Relaxed structures from a DFT study of the gas-phase ligand exchange WH3(O)F + SiH4 → WH4(O) + SiH3F

They can include metastable forms and fragments. Learned potentials proposed many of the starting structures.

The products' complex (1 F, 7 H, 1 O, 1 Si and 1 W atoms, singlet), relaxed in ωB97X-D3(BJ):
11
pbc="F F F"
W 0.787 -0.661 -0.581
F -2.57 1.367 0.209
H 1.357 -2.262 -0.581
H -0.316 -1.836 -1.201
H 2.006 -1.044 0.554
O 1.573 0.067 -1.861
Si -1.045 1.091 0.655
H -0.342 2.349 0.349
H -1.148 0.634 2.052
H 0.73 0.4 0.858
H -1.031 -0.106 -0.453

The products' complex (1 F, 7 H, 1 O, 1 Si and 1 W atoms, singlet), relaxed in ωB97X-V:
11
pbc="F F F"
W 0.77 -0.645 -0.576
F -2.531 1.315 0.166
H 1.317 -2.25 -0.572
H -0.341 -1.808 -1.178
H 1.979 -1.03 0.564
O 1.544 0.082 -1.867
Si -1.013 1.081 0.653
H -0.339 2.362 0.371
H -1.143 0.628 2.051
H 0.737 0.402 0.849
H -0.98 -0.137 -0.462
